Simulation summary

the gas-phase reaction Si(CH3)3(OCH3) + Si(OH)(OSiH3)3 → Si(CH3)3(OSi(OSiH3)3) + CH3OH (second reactant: a molecular model of a lone silanol; surface modeled: silica) was studied in PBE0-D3(BJ)//ωB97X-D3(BJ) (remark: not checked against measurements), where its heat of reaction ΔH at 298 K equals -28.2 kJ/mol. monoclinic (P21/c) Hf0.5Zr0.5O2 with C on 6.25% of the cation sites (stress-free, one quasi-random Hf15Zr15C2O64 cell) was studied in r2SCAN (remark: not checked against measurements), where its smallest pseudocubic lattice constant equals 5.162 Å, its intermediate-length cell edge in the pseudocubic setting equals 5.167 Å and its longest pseudocubic lattice parameter equals 5.326 Å. A Zn atom (bonded to 4 O; 3.77 Å from the defect) at an O vacancy (charge +2; the missing O was bonded to 3 In; nearest metals In at 2.3 Å, In at 2.4 Å, In at 3.0 Å, Ga at 3.5 Å and In at 3.6 Å) in InGaZnO4 (amorphous, low density, 5.53 g/cm³) was studied in LAK on r2SCAN geometries (remark: such values missed their lab check; a learned potential made the glass; includes a lasting rearrangement of the glass; the sign means little, as η is near 1), where its electric quadrupole interaction constant C_Q(⁶⁷Zn) equals 24.6 MHz. Within harmonic transition-state theory on optB88-vdW//rev-vdW-DF2, Mo(CH2CHCHCH2)(CH2CHCHCH)(a) → Mo(CH2CHCHCH2)(a) + CH2CHCHCH(a) on the molybdenum (110) surface (remark: the same calculation in rev-vdW-DF2 missed its lab check on barriers) is found to have a base-10 logarithm of the forward reaction rate constant in s⁻¹ at 200 °C of 3.5, a base-10 logarithm of the forward reaction rate constant in s⁻¹ at 300 °C of 5.1, a base-10 logarithm of the forward reaction rate constant in s⁻¹ at 400 °C of 6.2 and a common logarithm of the rate constant of the back reaction in s⁻¹ per site, at 300 °C and unit coverages of 4.1. one F atom replacing one O atom in amorphous In-Ga oxide (In:Ga atomic ratio 1:5) (O site originally coordinated by two Ga at 1.85 and 1.86 Å and one In at 2.18 Å) was studied in DD-PBE0 (remark: a learned potential made the glass; not checked against measurements; one site in one model), where its trap depth Ec − Et (+/-) equals 0.10 eV. Within r2SCAN, a Cl_{O}-Li_{Ga} pair in beta-Ga2O3 (lowest formation energy configuration for each q) (remark: not checked against measurements) is found to have an acceptor ionization energy (0/-) of 0.58 eV, a linear pressure coefficient of ε(0/-1) − E_VBM of -6 meV/GPa and a ∂(E_CBM − ε(0/-1))/∂P of 51 meV/GPa. Within r2SCAN+rVV10, the Pt(001)/P4mm-PbTiO3(001)/Pt(001) junction in short circuit (17 cation planes thick, ending in TiO2, fcc Pt strained to fit the film, abrupt single-domain model, with Sn in place of all the outermost cations at its top interface, polarized away from the top interface, at the interface that the polarization points away from) (remark: not checked against measurements) is found to have an areal density of O(film)–Pt(electrode) contacts of 13.3 per nm², a shortest contact distance between film O and electrode Pt atoms of 2.13 Å, an average O(film)–Pt(electrode) bond length of 2.13 Å, an areal density of Sn(film)–Pt(electrode) contacts of 26.6 per nm², a shortest contact distance between film Sn and electrode Pt atoms of 3.29 Å and an average Sn(film)–Pt(electrode) bond length of 3.29 Å. Within r2SCAN on HSE06 geometries, a H_{i} center in diamond cubic Si (charge 0, spin 1/2, about D3d symmetry, nucleus: H with 2 Si at 1.62 Å, part of the defect, 1.62 Å from the atom with the most spin) (remark: this charge is never the stable one; probably depends on the cell's size) is found to have an isotropic ¹H HFCC a_iso of -48.9 MHz, a ¹H anisotropic hyperfine constant b (A∥ = a + 2b) of 10.6 MHz and a spin density integrated over the atom's Voronoi cell of 0.063 electrons. Within RPBE//rev-vdW-DF2, the CH adlayer on the Si-terminated CoSi2(111) surface (A = 1.12 nm²) (remark: not checked against measurements; the surface itself rearranges; lies above a mixture of thinner and denser layers in rev-vdW-DF2) is found to have an integral formation energy per adsorbate at 3.6 nm⁻², CH4(g)/H2(g) references of 2.05 eV and an integral formation energy per adsorbate at 5.4 nm⁻², CH4(g)/H2(g) references of 1.93 eV. Within CCSD(T)//ωB97X-D3(BJ), the gas-phase dissociation GaCl → Ga + Cl (remark: not checked against measurements) is found to have an energy required to break the bond at T = 0 K of 4.71 eV. O interstitial in a metal–insulator–metal stack of amorphous SiO2 with Pt(111) electrodes (N = 9.9×10¹³ cm⁻², 2.0 Å from the electrode's outermost plane at interface 1) was studied in LAK (remark: one site in one model; run without spin; only its sign was checked against measurements), where its electron barrier shift (positive for an increase in effective work function) equals 0.33 eV. Within TASK, ZrCo3B2 (space group P6/mmm) (remark: not checked against measurements; the lattice has imaginary phonons at 295 K in one or more functionals) is found to have a resistivity–mean free path product for transport along a, constant-λ approximation of 23.3 ×10⁻¹⁶ Ω m², a ρλ along the c axis at constant λ of 5.60 ×10⁻¹⁶ Ω m² and a ρλ averaged over directions at constant λ of 11.3 ×10⁻¹⁶ Ω m².